First-principles data

anti-rutile dititanium nitride by RPBE -> density of states within about 0.2 eV of the Fermi level 0.513 states/eV per atom
Mg2PCl (space group P3m1, No. 156), (11-20)-oriented surface, 4.0 Å thin film by PBE -> ionization potential 5.10 eV